Simulation summary

Compound	Case	Method	Remark	σ_peak (O K-edge absorption, 1st of 4 peaks) [Mb]	O K-edge XAS peak cross-section (peak 2 of 4) [Mb]	O K-edge XANES peak cross-section (peak 3 of 4) [Mb]	O K-edge absorption cross section at the 4th of 4 peaks [Mb]
InGaZnO₄ in the amorphous phase	O atom (neighbours Ga at 1.83 Å (which has 4 O), Ga at 1.89 Å (4 O), In at 2.16 Å (6 O)), defect-free, melt-quenched sample 5, broadened by 1 eV, energy scale aligned to the experimental peak of ZnO	r2SCAN with half a core hole	not checked against measurements; a learned potential made the glass	0.85	1.10	0.93	0.40